First-principles data

We ran r2SCAN on an O atom (of a hydroxyl; neighbours Zn at 2.03 Å (which has 4 O), Zn at 2.05 Å (4 O), In at 2.47 Å (6 O); H at 0.968 Å; 0.97 Å from the defect) at interstitial H (charge +1; as a hydroxyl; nearest metals Zn at 2.5 Å, Zn at 2.5 Å, In at 2.8 Å, Zn at 3.4 Å and In at 3.5 Å) in a-InGaZnO₄ at a low density of 5.53 g/cm³ (remark: such values missed their lab check; a learned potential made the glass) and found that its ¹⁷O quadrupolar coupling constant C_Q is -6.77 MHz and its quadrupole asymmetry parameter η is 0.33.
When an O atom (bonded to 3 In and 1 Zn; 3.56 Å from the defect) at an O vacancy (charge 0; the missing O was bonded to 2 In and 1 Zn; nearest metals In at 1.4 Å, In at 2.1 Å, Zn at 2.2 Å, In at 3.2 Å and Zn at 3.3 Å) in amorphous In-Ga-Zn oxide (In:Ga:Zn = 5:1:3) is calculated with LAK on r²SCAN geometries (remark: such values missed their lab check; a learned potential made the glass), the ¹⁷O quadrupolar coupling constant C_Q is -1.12 MHz.
We ran LAK on r²SCAN geometries on an O atom (neighbours Ga at 1.80 Å (which has 4 O), Zn at 1.94 Å (4 O), In at 2.12 Å (5 O); 2.45 Å from the defect) at interstitial H (charge -1; as H on metal; nearest metals Ga at 1.6 Å, Ga at 2.1 Å, Ga at 3.1 Å, In at 3.2 Å and In at 3.2 Å) in amorphous In-Ga-Zn oxide (In:Ga:Zn = 3:1:1) (remark: such values missed their lab check; a learned potential made the glass; usually not the lowest form at this charge) and found that its ¹⁷O quadrupolar coupling constant C_Q is 3.96 MHz and its quadrupole asymmetry parameter η is 0.59.
We ran LAK on r²SCAN geometries on an O atom (bonded to 3 In and 1 Zn at 1.96 to 2.28 Å) in amorphous In-Ga-Zn-O (In:Ga:Zn = 10:1:1) (sample 3, generated by quenching, no defect introduced) (remark: such values missed their lab check; a learned potential made the glass) and found that its ¹⁷O quadrupolar coupling constant C_Q is 3.50 MHz.
When an O atom (bonded to 2 Ga and 1 Zn; 3.30 Å from the defect) at interstitial H (charge +1; as a hydroxyl; nearest metals Ga at 2.3 Å, Zn at 2.4 Å, Ga at 2.5 Å, Zn at 2.7 Å and Ga at 2.9 Å) in amorphous In-Ga-Zn-O (In:Ga:Zn = 1:2:1) is calculated with r2SCAN (remark: such values missed their lab check; a learned potential made the glass), the ¹⁷O quadrupolar coupling constant C_Q is 5.52 MHz and the quadrupole asymmetry parameter η is 0.29.
When an O atom (bonded to 3 In and 1 Zn; 3.56 Å from the defect) at an O vacancy holding one H (charge -1; as H on metal; the missing O was bonded to 1 In, 1 Ga and 1 Zn; nearest metals Zn at 1.8 Å, In at 1.8 Å, In at 2.8 Å, In at 2.9 Å and Ga at 3.1 Å) in amorphous In-Ga-Zn oxide (In:Ga:Zn = 4:2:3) is calculated with LAK on r²SCAN geometries (remark: such values missed their lab check; a learned potential made the glass; metals trap two of the electrons, and in HSE06 such forms are almost never as stable as charge +1), the ¹⁷O quadrupolar coupling constant C_Q is -2.81 MHz.
When an O atom (bonded to 3 In and 1 Zn; to 4 In without the defect; 3.13 Å from the defect) at an O vacancy holding one H (charge +1; as H on metal; the missing O was bonded to 4 In; nearest metals In at 2.0 Å, In at 2.2 Å, In at 2.8 Å, In at 3.0 Å and In at 3.6 Å) in amorphous InZnO_x (In/Zn = 5/1) is calculated with r2SCAN (remark: such values missed their lab check; a learned potential made the glass; the sign means little, as η is near 1), the ¹⁷O quadrupolar coupling constant C_Q is 3.75 MHz and the quadrupole asymmetry parameter η is 0.96.
When an O atom (bonded to 3 In and 1 Ga; 3.31 Å from the defect) at an O vacancy (charge 0; the missing O was bonded to 2 In and 2 Zn; nearest metals In at 1.6 Å, Zn at 1.8 Å, Zn at 2.1 Å, In at 2.3 Å and Ga at 3.7 Å) in amorphous In-Ga-Zn-O (In:Ga:Zn = 5:1:6) is calculated with r2SCAN (remark: such values missed their lab check; a learned potential made the glass), the ¹⁷O quadrupolar coupling constant C_Q is 2.32 MHz and the quadrupole asymmetry parameter η is 0.40.
When an O atom (bonded to 1 In, 1 Ga and 2 Zn; 2.94 Å from the defect) at an O vacancy holding one H (charge +1; as H on metal; the missing O was bonded to 1 In and 2 Ga; nearest metals Ga at 2.1 Å, Ga at 2.4 Å, In at 2.7 Å, Zn at 3.2 Å and Zn at 3.2 Å) in amorphous In-Ga-Zn-O (In:Ga:Zn = 2:1:2) is calculated with HSE06 on r²SCAN geometries (remark: such values missed their lab check; a learned potential made the glass), the ¹⁷O quadrupolar coupling constant C_Q is 3.70 MHz.
When an O atom (bonded to 4 In at 2.10 to 2.26 Å) in amorphous InZnO_x (In/Zn = 1/1) (sample 4, generated by quenching, no defect introduced) is calculated with LAK on r²SCAN geometries (remark: such values missed their lab check; a learned potential made the glass), the ¹⁷O quadrupolar coupling constant C_Q is 2.38 MHz.
We ran LAK on r²SCAN geometries on an O atom (bonded to 1 In and 3 Zn; 3.30 Å from the defect) at an O vacancy holding one H (charge +1; as H on metal; the missing O was bonded to 1 In and 2 Zn; nearest metals Zn at 2.0 Å, Zn at 2.2 Å, In at 2.5 Å, Zn at 3.0 Å and In at 3.1 Å) in amorphous In-Ga-Zn-O (In:Ga:Zn = 2:1:3) (remark: such values missed their lab check; a learned potential made the glass) and found that its ¹⁷O quadrupolar coupling constant C_Q is -1.85 MHz.
We ran r2SCAN on an O atom (bonded to 2 In and 1 Zn; 2.82 Å from the defect) at an O vacancy holding one H (charge +1; as H on metal; the missing O was bonded to 1 In, 1 Ga and 1 Zn; nearest metals Ga at 1.8 Å, In at 2.3 Å, Zn at 2.6 Å, Ga at 3.3 Å and Zn at 3.5 Å) in amorphous In-Ga-Zn oxide (In:Ga:Zn = 2:1:1) (remark: such values missed their lab check; a learned potential made the glass) and found that its ¹⁷O quadrupolar coupling constant C_Q is 5.08 MHz and its quadrupole asymmetry parameter η is 0.26.
We ran r2SCAN on an O atom (bonded to 3 In and 1 Ga; 3.85 Å from the defect) at interstitial H (charge -1; as H on metal; nearest metals In at 1.7 Å, In at 2.1 Å, In at 3.1 Å, Ga at 3.2 Å and Ga at 3.4 Å) in amorphous In-Ga-Zn oxide (In:Ga:Zn = 4:1:1) (remark: such values missed their lab check; a learned potential made the glass; usually not the lowest form at this charge) and found that its ¹⁷O quadrupolar coupling constant C_Q is 2.54 MHz and its quadrupole asymmetry parameter η is 0.72.
When an O atom (bonded to 2 Ga and 1 Zn at 1.80 to 1.96 Å) in amorphous In-Ga-Zn-O (In:Ga:Zn = 2:2:1) (sample 2, generated by quenching, no defect introduced) is calculated with HSE06 on r²SCAN geometries (remark: such values missed their lab check; a learned potential made the glass), the ¹⁷O quadrupolar coupling constant C_Q is 5.77 MHz.
We ran r2SCAN on an O atom (bonded to 1 In and 3 Zn; 3.78 Å from the defect) at interstitial H (charge +1; as a hydroxyl; nearest metals Zn at 2.5 Å, Zn at 2.5 Å, Zn at 2.6 Å, Zn at 2.6 Å and Zn at 2.6 Å) in amorphous InZnO_x (In/Zn = 1/3) (remark: such values missed their lab check; a learned potential made the glass; includes a lasting rearrangement of the glass) and found that its ¹⁷O quadrupolar coupling constant C_Q is -2.47 MHz and its quadrupole asymmetry parameter η is 0.72.
We ran r2SCAN on an O atom (bonded to 2 In and 1 Ga; 1.62 Å from the defect) at interstitial H (charge -1; as a hydroxyl; nearest metals In at 2.4 Å, In at 2.5 Å, In at 2.6 Å, Ga at 2.9 Å and In at 2.9 Å) in amorphous InGaO_x (In/Ga = 3/1) (remark: such values missed their lab check; a learned potential made the glass; it may ionize in a larger cell; metals trap two of the electrons, and in HSE06 such forms are almost never as stable as charge +1) and found that its ¹⁷O quadrupolar coupling constant C_Q is 3.90 MHz and its quadrupole asymmetry parameter η is 0.29.